DFT results

According to r²SCAN on HSE06 geometries, a zinc substitutional on gallium paired with a manganese substitutional on gallium (Zn_Ga–Mn_Ga) in wurtzite GaN (charge +1, spin 1, about Cs symmetry, nucleus: Ga with 4 N at 1.90 to 2.04 Å, 3.22 Å from the atom with the most spin, mean of 2 alike) (remark: the isotropic part lacks core polarization; in a test radical the isotropic part was over 25% off the all-electron value) has an isotropic ⁶⁹Ga hyperfine coupling a of 25.4 MHz and an axial ⁶⁹Ga hyperfine coupling b (A∥ = a + 2b) of 2.01 MHz.

According to HSE06 ΔSCF on r²SCAN+rVV10 geometries, a surface O atom (bonded to H and 2 Al, and to Ga of the adsorbate; donating 2 H bonds to O; 0.1 Å above the adsorbate-free surface's top heavy atom) beside the adsorbed product of the step O-H* + GaEt3 → O-GaEt2* + C2H6 on hydroxylated alpha-phase Al2O3 (0001) with 15.3 × 10¹⁴ bridging OH groups per cm² (adsorbate coverage of 0.73 per nm²) (remark: its lab check passed, but had no case like this; the product may have lower forms) has a core-level O 1s binding energy (from the vacuum level of the adsorbate-free surface, calibrated to one measured line) of 536.17 eV and a core-level O 1s binding-energy shift (relative to the substrate's own line) of 2.01 eV.

According to transition-state theory on HSE06-D3(BJ)//r²SCAN+rVV10, the reaction P(SiH3)3(g) → P(SiH3)2* + SiH3* (dissociative adsorption; P(SiH3)2 goes to the Ge adatom and SiH3 to the Ge rest atom) at an adatom and the nearest rest atom (bare Ge and bare Ge) on clean Ge(111)-2×2 with adatoms (1.66 nm² cell) (remark: r2SCAN+rVV10 missed its lab check on barriers) has a log10 of the rate constant of crossing the barrier in s⁻¹ (from the adsorbed state, 300 °C) of 8.3, a log10 of the rate constant of crossing the barrier in s⁻¹ (from the adsorbed state, 400 °C) of 8.9 and a log10 of the rate constant of crossing the barrier in s⁻¹ (from the adsorbed state, 500 °C) of 9.3.

According to HISS, chlorine substituting for oxygen in amorphous InGaZnO4 (remark: a learned potential made the glass; not checked against measurements) has a standard deviation over sites of the reaction energy of filling the O vacancy (from ½Cl2, charge 0 when empty and +1 when filled, Fermi level at the conduction band minimum) of 0.64 eV.